1/2[1-10](110) slip in ZrN in Fm-3m (εxx = εyy = +2%, with x and y in the plane) was studied in LDA on r²SCAN geometries (remark: not checked against measurements), where its γus (normal relaxation only) equals 1502 mJ/m². Within LDA on r²SCAN geometries, slip by 1/2[1-10] on (111) in AlAs in F-43m (in the shuffle set) (remark: not checked against measurements) is found to have a γus (normal relaxation only) of 1064 mJ/m². Within LDA on r²SCAN geometries, 1/2[110](001) slip in TiC in Fm-3m (remark: not checked against measurements) is found to have a γus (normal relaxation only) of 3337 mJ/m². Within PBEsol on r²SCAN geometries, 1/2[1-10](111) slip in ZnSe in F-43m (shuffle-type slip, both in-plane axes shortened by 2%) (remark: not checked against measurements) is found to have a γ_usf, relaxed parallel as well as perpendicular to the slip plane of 668 mJ/m². Slip by 1/2[1-11] on (110) in W in Im-3m (under 3% tensile strain along the plane's normal, counting the work against that constant stress) was studied in RPBE on r²SCAN geometries (remark: not checked against measurements), where its γus (normal relaxation only) equals 1413 mJ/m². Within r²SCAN, 1/2[1-10](111) slip in Si in Fd-3m (shuffle-type slip, both in-plane axes shortened by 2%) (remark: not checked against measurements) is found to have a γus (normal relaxation only) of 1754 mJ/m², a fractional slip displacement at the energy maximum, relaxed only along the plane normal of 0.5 and a theoretical shear strength from the maximum slope of the γ-surface slip path, with relaxation only perpendicular to the slip plane of 15.52 GPa. Within r²SCAN, [100](001) slip in HfSi2 in Cmcm (interplanar spacing at the slip plane 1.82 Å, lattice parameters c < a < b) (remark: not checked against measurements) is found to have a γus (normal relaxation only) of 1859 mJ/m², a fractional slip displacement at the energy maximum, relaxed only along the plane normal of 0.5 and a theoretical shear strength from the maximum slope of the γ-surface slip path, with relaxation only perpendicular to the slip plane of 22.17 GPa. Within LDA on r²SCAN geometries, slip by 1/3[-12-10] on (10-10) in ZnO in P63mc (between atomic planes 1.87 Å apart, with 2×10²⁰ free holes per cm³) (remark: not checked against measurements) is found to have a γus (normal relaxation only) of 1163 mJ/m². 1/3[1-100](0001) slip in GaN in P6_3mc (glide set, hole-doped to 2×10²⁰ h⁺/cm³) was studied in HSE06 on r²SCAN geometries (remark: not checked against measurements), where its γus (normal relaxation only) equals 1892 mJ/m² and its generalized stacking fault energy (GSFE) at the end of the slip path, relaxed only normal to the fault plane equals 70.2 mJ/m². 1/2[1-11](110) slip in MoSi2 in I4/mmm (cut at d = 2.28 Å, in-plane biaxial strain ε∥ = −2% (tension positive)) was studied in RPBE on r²SCAN geometries (remark: not checked against measurements), where its γus (normal relaxation only) equals 2315 mJ/m². Within LDA on r²SCAN geometries, slip by 1/3[-1100] on (0001) in SiC in P63mc (4H polytype, in the glide set, with 10×10²⁰ free electrons per cm³) (remark: not checked against measurements) is found to have a γus (normal relaxation only) of 3031 mJ/m² and a generalized stacking fault energy (GSFE) at the end of the slip path, relaxed only normal to the fault plane of -32.8 mJ/m². 1/2[1-10](111) slip in InAs in F-43m (shuffle set, 2% biaxial tensile strain in the slip plane) was studied in HSE06 on r²SCAN geometries (remark: not checked against measurements; the cell has little or no gap), where its γ_usf, relaxed parallel as well as perpendicular to the slip plane equals 861 mJ/m². Within PBEsol on r²SCAN geometries, slip by 1/2[1-10] on (111) in ZnS in F-43m (in the shuffle set) (remark: not checked against measurements) is found to have a γ_usf, relaxed parallel as well as perpendicular to the slip plane of 817 mJ/m². Slip by 1/2[1-10] on (111) in TiAl in P4/mmm (under 2% compressive biaxial strain in the plane) was studied in r²SCAN (remark: not checked against measurements; a lower, probably false magnetic state was set aside), where its γus (normal relaxation only) equals 969 mJ/m² and its fractional slip displacement at the energy maximum, relaxed only along the plane normal equals 0.5. Within LDA on r²SCAN geometries, 1/2[1-10](111) slip in Pd in Fm-3m (remark: not checked against measurements) is found to have a γ_usf, relaxed parallel as well as perpendicular to the slip plane of 270 mJ/m². 1/3[-12-10](10-10) slip in CdSe in P6_3mc (slip plane in the smaller of the interplanar spacings, 1.25 Å) was studied in HSE06 on r²SCAN geometries (remark: not checked against measurements), where its γus (normal relaxation only) equals 844 mJ/m².